DFT results

## rhombohedral Zn2Mg2S3Te (space group R3m)
HLE16 results
electron effective mass: 0.31 electron masses

## triclinic C12H10Cl2HgN2O4 (space group P-1), (001)-plane biaxial strain: -4.5%
LDA results
electron effective mass: 4.27 electron masses

## rhombohedral Cr2SrKRbO8 (space group R3m), (0001)-plane biaxial strain: +3%
r²SCAN+rVV10 results
electron effective mass: 3.00 electron masses

## MnNb2O6 (space group P42/mnm)
r²SCAN+rVV10 results
remark: doubtful
electron effective mass: 1.27 electron masses

## trigonal PbCd2Se2Te (space group P3m1)
SCAN results
electron effective mass: 0.19 electron masses

## tetragonal MoGd2O6 (space group I-42m)
r²SCAN results
electron effective mass: 2.78 electron masses

## monoclinic C4OS5 (space group Pc), 2 GPa
HSE12s results
electron effective mass: 1.34 electron masses

## rhombohedral Al2MgGeO6 (space group R3), cell parameters taken from MgAl2SnO6
HSE06 results
electron effective mass: 0.36 electron masses

## rhombohedral InZnPSe (space group R3m)
BLYP results
electron effective mass: 0.04 electron masses

## tetragonal indium vanadate (space group I4_1/a), under +1.5% shear between [100] and [001]
HSE06 results
electron effective mass: 1.01 electron masses

## Ga2TeSe2 (space group P1), +1.2% biaxial strain in the (001) plane
GLLB-SC results
electron effective mass: 0.18 electron masses

## Si2PN3 (space group P21)
M11-L results
electron effective mass: 0.60 electron masses

## monoclinic C10H22Cl4Se2Sn (space group C2/c), 1 GPa
HSE06+D3 results
remark: doubtful
electron effective mass: 4.30 electron masses

## layered hexagonal MoMgN2, uniaxial strain ε = +1% along [11-20]
r²SCAN results
electron effective mass: 0.60 electron masses

## chalcopyrite copper aluminum disulfide, biaxially strained by +1% in the (001) plane, cell otherwise fixed
GGA-PBEsol results
electron effective mass: 0.20 electron masses
experiment: unstrained CuAlS2 (I-42d): electron mass 0.12 m_e (single crystal, exciton reflectivity analysis)

## CuZnHgBSe4 (space group I-4), +1% uniaxial strain along [100]
GGA-PBEsol results
remark: doubtful: the gap is so narrow that the bands may be inverted
electron effective mass: 0.05 electron masses

## cubic tin disulfide (space group Fd-3m)
PBEsol+D3(BJ) results
electron effective mass: 0.36 electron masses

## monoclinic In2Mg3P4 (space group C2/c), 6 GPa
GLLB-SC results
electron effective mass: 0.48 electron masses

## ZrSi5N8 (space group F-43m), on the lattice of GeSi5N8
GLLB-SC results
electron effective mass: 0.56 electron masses

## PtN2 (space group Pa-3), +1.6% biaxial strain in the (001) plane
GGA-PBEsol results
remark: doubtful
electron effective mass: 0.65 electron masses

## triclinic C18H10Cl2O2S2 (space group P-1)
r²SCAN+D4 results
remark: doubtful
electron effective mass: 5.64 electron masses

## monoclinic scandium oxybromide (space group C2/m)
HSE06+D3(BJ) results
electron effective mass: 2.04 electron masses

## triclinic C5H12Cl2N4OZn (space group P-1), 6 GPa
LDA results
electron effective mass: 1.92 electron masses

## monoclinic InSb3STe5 (space group Cm)
BEEF-vdW results
electron effective mass: 0.24 electron masses